methylated a-SiO2 (SiOCH model) with 2.8 Si-CH3 and 1.4 OH per nm², bis(ethylbenzene)molybdenum adsorbed, 1.45 nm² cell, gas at 10 Pa by transition-state theory on HSE06-D3(BJ)//r2SCAN+rVV10 (remark: not checked against measurements; one patch of a glass that a learned potential made; the slab may have a lower form) -> log10 of the equilibrium fractional coverage by the intact molecule, ignoring reactions (250 °C) -5.8